trigonal TbLi3P2 [P-3m1] was studied in DFT (r2SCAN), where its modulus of rigidity (G) equals 57 GPa and its modulus of elasticity equals 132 GPa.
The (310) surface of Ti4TaN4 [I4/m] was studied in DFT (r2SCAN), where its workfunction equals 3.00 eV.
Within DFT (r2SCAN), monoclinic Al2GaNa4Si3O12I [Cc] is found to have a formation enthalpy of -2.73 eV atom⁻¹.
Within the bands' velocities (r²SCAN, with PBEsol's spin-orbit correction), orthorhombic Pd8LiSb2 [Immm] is found to have a plasma frequency (r2SCAN, with any SOC correction) of 4.33 eV.